Computed values

LiCuGa2SeS3 (Cm, monoclinic) was studied in TM (remark: doubtful: it includes the strain energy of another functional's geometry), where its energy of mixing from LiCuGa2Se4 and LiCuGa2S4 in the I-42m structure equals 3.182 meV/atom.